Simulation summary

compound & space group & functional & result \\
\hline
Rb$_2$Nb(IO$_3$)$_6$ & R$\bar{3}$ & r²SCAN & energy above hull 22 meV/atom; cohesive energy 3.30 eV/atom; density 4.88 g/cm³; formation energy with spin-orbit coupling -0.820 eV/atom \\
BaCaAgZn & Amm2 & r²SCAN & quadrupole coupling size (Ca) 1.35 MHz; highest NQR line (Ca) 0.274 MHz; field gradient Vzz (Ag) -6.56 ×10²¹ V/m²; field gradient's asymmetry (Ag) 0.07; field gradient Vzz (Zn) 3.50 ×10²¹ V/m²; field gradient's asymmetry (Zn) 0.15 \\